First-principles data

At the GGA-PBEsol level, the (31-40) Mo3RbS3 surface (space group P63/m, no. 176) shows a surface formation energy of 0.2 J/m².
At the r2SCAN meta-GGA level, Ga7Sr2Na (space group C222, no. 21) shows a crystal density of 5.17 g/cm3, a signed distance to the hull of all other phases (positive above) of 56 meV atom⁻¹, an E_coh of 2.86 eV/atom and a Fermi-level density of states of 0.35 per eV per atom.